We ran PBE+U on triclinic CaCoV3O10 [P-1] and found that its formation energy from the elements is -2.30 eV/atom.
We ran PBE+U on cubic TlMn7O12 [Im-3] and found that its formation energy from the elements is -1.83 eV/atom.
When MoSi2-type Au2Al is calculated with LAK, the formation energy from the elements is -0.17 eV/atom. Experiment gives Au2Al (γ) a formation enthalpy of -104.7 kJ/mol, or -0.3617 eV/atom.
When hexagonal GaB3N3P [P-6m2] is calculated with GGA-PBE (remark: doubtful: it includes the strain energy of another functional's geometry), the formation energy from the elements is 1.45 eV/atom.
When monoclinic GaAl2Sb3 [Cc] is calculated with LDA (remark: doubtful: it includes the strain energy of another functional's geometry), the formation energy from the elements is -0.14 eV/atom.
When tetragonal CaNaO2 [P4/mmm] is calculated with GGA-PBE (remark: doubtful: it includes the strain energy of another functional's geometry), the formation energy from the elements is -1.78 eV/atom.
When rhombohedral InBGaAl2P5 [R3m] is calculated with GGA-PBEsol, the formation energy from the elements is -0.24 eV/atom.
We ran PET-OMAD-S (machine-learned potential) on rhombohedral B5P3As2 [R3m] and found that its formation energy from the elements is -0.25 eV/atom.
We ran PET-MAD-S 1.6 (machine-learned potential) on rhombohedral AgBiBr4 [R-3m] (remark: doubtful: it includes the strain energy of another functional's geometry) and found that its formation energy from the elements is -0.51 eV/atom.
We ran PBEsol+D3(BJ) on hexagonal CsBa2PI2 [P-6m2] and found that its formation energy from the elements is -1.61 eV/atom.
We ran PBE+D3(BJ) on In4PAs3 [Cm] and found that its formation energy from the elements is -0.17 eV/atom.
When TaTiSi2 [R-3m] is calculated with revPBE (remark: doubtful: it includes the strain energy of another functional's geometry), the formation energy from the elements is -0.25 eV/atom.
When monoclinic Ga2B3N3Sb2 [Cm] is calculated with GGA-PBE, the formation energy from the elements is 0.06 eV/atom.
We ran GGA-PBEsol on trigonal YGa2N3 [P3m1] (remark: doubtful: it includes the strain energy of another functional's geometry) and found that its formation energy from the elements is -0.75 eV/atom.
We ran SevenNet-l3i5+D3(BJ) (machine-learned potential) on orthorhombic Ca2ZrTiO6 [Amm2] and found that its formation energy from the elements is -3.16 eV/atom.
We ran SevenNet-0 (machine-learned potential) on orthorhombic AlBN2 [Pmmn] (remark: doubtful: it includes the strain energy of another functional's geometry) and found that its formation energy from the elements is -0.91 eV/atom.
We ran r²SCAN on hexagonal Ti4ZnPbC2 [P-6m2] and found that its formation energy from the elements is -0.67 eV/atom.
We ran AM05 on hexagonal Ni3SnBi [P-6m2] (remark: doubtful: it includes the strain energy of another functional's geometry) and found that its formation energy from the elements is 0.01 eV/atom.
When tetragonal RuVSi4 [P4/mmm] is calculated with SevenNet-0 (machine-learned potential), the formation energy from the elements is -0.31 eV/atom.
When 1T-TiSSe is calculated with rev-vdW-DF2, the formation energy from the elements is -1.32 eV/atom.
We ran PET-OMat-S (machine-learned potential) on hexagonal NiAgSn2Al2 [P-6m2] and found that its formation energy from the elements is 0.08 eV/atom.
When Sb6S2Se3Te4 [Cm] is calculated with PBE+D3(BJ), the formation energy from the elements is -0.21 eV/atom.
We ran GGA-PBE on trigonal Pb3Si2C3 [P3m1] and found that its formation energy from the elements is 0.86 eV/atom.
We ran GGA-PBEsol on NiAs-type MoN and found that its formation energy from the elements is -0.64 eV/atom. Experimentally, MoN (phase not stated) has a formation enthalpy of -17 kcal/mol.